Computed values

Task: estimate the r²SCAN+D3(BJ) result for a free-standing 2D crystal of monoclinic Mo₃S₂Se₃Te (Cm, #8) (2-layer-thick film) (remark: doubtful).
Answer: VBM depth below vacuum 4.34 eV

Q: What does rev-vdW-DF2 give for vanadium on the Nb site (next to 6 Mo, 6 Nb and 2 W) in monoclinic Nb₅W₂Mo₅ (C2/m, #12) (site fraction 1/15) (remark: doubtful: it includes the strain energy of another functional's geometry)?
A: The substitution energy E_sub is 0.11 eV.

Q: What does PET-OMat-S (machine-learned potential) give for the (100) surface of tetragonal VPd₅Au₂ (I4/mmm, #139) (5.9 Å thick film)?
A: The specific surface energy is 1.48 J/m2.

Q: What does rMS-RPBEl give for As substituting for Se (site 3 of 3) in Nb2W2S5Se3 (P1) (1 in 6)?
A: The density of states within about 0.4 eV of the Fermi energy is 0.542 states/eV per atom.

Task: estimate the LDA result for the (110) surface of tetragonal Zr₂Pt₂GaBi (I-42d, #122) (4.5 Å thick film) (remark: doubtful: it includes the strain energy of another functional's geometry).
Answer: specific surface energy 1.67 J/m2

Task: estimate the PBEsol result for tetragonal Ni₁₂AlAs₃ (P4/mmm, #123).
Answer: unit-cell parameter a 3.532 Å and c-axis lattice parameter 14.14 Å

Q: What does r²SCAN+D4 give for the (110) surface of orthorhombic CsAlSe₂ (Ama2, #40) (11.0 Å thick film) (remark: doubtful: it includes the strain energy of another functional's geometry)?
A: The specific surface energy is 0.47 J/m2.

Task: estimate the HSE06 result for the (11-20) surface of YGaN2 (P3m1) (7.0 Å film).
Answer: specific surface energy 0.82 J/m2

Q: What does PBEsol give for the (100) surface of tetragonal ScZrTaO₆ (P4₂nm, #102) (9.6 Å thick film)?
A: The calculated bandgap energy is 3.56 eV.

Q: What does r²SCAN give for NaGeBiTe3 (P3m1)?
A: The formation energy from the elements is -0.42 eV atom⁻¹.

Q: What does HSE06 give for Pb substituting for Ag in Sr3CaAg4 (P4/mmm) (1 in 16)?
A: The density of states within about 0.4 eV of the Fermi energy is 0.564 states/eV per atom.

Q: What does PBEsol+D3(BJ) give for the (100) surface of tetragonal Mg₂AgAlS₄ (I-42m, #121) (8.5 Å thick film) (remark: doubtful: it includes the strain energy of another functional's geometry)?
A: The specific surface energy is 1.20 J/m2.

Q: What does HISS give for Cr on the Mn site in triclinic MnPdO₄ (P-1, #2) (site fraction 1/6)?
A: The calculated largest eigenvalue gap in the neighborhood of the Fermi level is 2.046 eV, the calculated gap between the highest occupied and lowest unoccupied levels is 2.046 eV, the total spin magnetic moment of the cell is 1 μB and the largest local magnetic moment (spin contribution) is 2.690 μB.

Q: What does r²SCAN give for monoclinic BaPbSrCaTe₄ (P2/m, #10) (remark: doubtful)?
A: The electron band mass is 0.29 m_e.

Q: What does HISS give for the (100) surface of Y2RhAl4Ge2 (I4/mmm) (4.2 Å film) (remark: doubtful: it includes the strain energy of another functional's geometry)?
A: The specific surface energy is 1.48 J/m2.

Task: estimate the HSE06 result for a neutral vacant Ge site in tetragonal SrPdRuGe₂ (I-4m2, #119) (25-atom supercell, referenced to the pure elements) (remark: doubtful: it includes the strain energy of another functional's geometry).
Answer: ΔE_f 2.89 eV

Q: What does MS0 give for Sb on the Ir site in hexagonal CaIrO₃ (P6₃22, #182) (site fraction 1/6) (remark: doubtful: it includes the strain energy of another functional's geometry)?
A: The substitution energy E_sub is -2.18 eV.

Task: estimate the LDA result for a free-standing 2D crystal of monoclinic AgGaP₂S₆ (C2, #5) (2-layer-thick film) (remark: doubtful).
Answer: reciprocal of the direction-averaged inverse hole effective mass 0.734 m_e

Q: What does r²SCAN+SOC give for Sn on the Ge site in orthorhombic Si₇C₅Ge₂ (Imm2, #44) (site fraction 1/4) (remark: doubtful: it includes the strain energy of another functional's geometry)?
A: The substitution energy E_sub is 0.95 eV.

Q: What does GFN1-xTB (tight binding) give for monoclinic Ga₃AlP₂NAs (Pm, #6)?
A: The mean atomic volume is 20.0 Å^3/atom.

Q: What does PET-OMAD-S (machine-learned potential) give for tetragonal Hf₃TiPt₁₈In₂ (I4mm, #107)?
A: The formation energy from the elements is -0.85 eV atom⁻¹.

Q: What does SevenNet-l3i5 (machine-learned potential) give for the (100) surface of Sr4PbSe5 (I4/m) (9.8 Å film)?
A: The specific surface energy is 0.43 J/m2.

Q: What does r²SCAN give for the (101) surface of tetragonal MoCo₃Al₂ (P4/mmm, #123) (10.5 Å thick film)?
A: The specific surface energy is 3.00 J/m2.

Q: What does PBEsol give for TaNb2 (Cmmm)?
A: The density of states within about 0.4 eV of the Fermi energy is 1.355 states/eV per atom.

Task: estimate the PBEsol result for hexagonal ordered Ba₀.₅Sr₀.₅Au₂ (P6/mmm, #191) (remark: without LO-TO splitting).
Answer: ω_max(Γ) 132 cm⁻¹

Task: estimate the r²SCAN result for monoclinic Cs₃RbLi₂Sb₂ (Pm, #6).
Answer: energy at which optical absorption first reaches 10 per micrometre 2.062 eV, reflectance at 589 nm 32.16 %, index of refraction at 589 nm 3.520, 589 nm extinction coefficient 0.570, index of refraction at 193 nm 1.029 and 193 nm extinction coefficient 0.907

Task: estimate the HSE06+D3(BJ) result for Co substituting for Ag in AgC4N3 (Cm) (1 in 4).
Answer: calculated largest eigenvalue gap in the neighborhood of the Fermi level 2.526 eV, calculated gap between the highest occupied and lowest unoccupied levels 2.526 eV, total spin magnetic moment of the cell 2 μB and largest local magnetic moment (spin contribution) 1.947 μB

Q: What does WC give for a neutral vacant Ba site (14-fold site) in monoclinic Ba₆PdN (C2/m, #12) (calculated in a cell of 32 atoms)?
A: The density of states within about 0.4 eV of the Fermi energy is 0.811 states/eV per atom.

Task: estimate the PET-MAD-S 1.6 (machine-learned potential) result for Na substituting for Nb in Nb3Ir (Pm-3n) (1 in 24).
Answer: substitution energy E_sub 2.84 eV

Task: estimate the HSE06+D3(BJ) result for a neutral vacant S site (site 2 of 2) in rhombohedral TaS₂H (R3m, #160) (calculated in a cell of 28 atoms).
Answer: calculated largest eigenvalue gap in the neighborhood of the Fermi level 1.128 eV and calculated gap between the highest occupied and lowest unoccupied levels 1.128 eV

Task: estimate the optB86b-vdW result for Bi on the Ge site (site 3 of 4) in tetragonal ordered WGe₀.₈Si₁.₂ (I4mm, #107) (dopant: Bi, 25%).
Answer: density of states within about 0.4 eV of the Fermi energy 0.408 states/eV per atom

Q: What does r²SCAN give for Pd on the Co site in hexagonal Fe₂Co (P-6m2, #187) (site fraction 1/18)?
A: The density of states within about 0.4 eV of the Fermi energy is 0.944 states/eV per atom, the near-E_F spin polarization is -70.67 %, the total spin magnetic moment of the cell is 129 μB and the largest local magnetic moment (spin contribution) is 2.858 μB.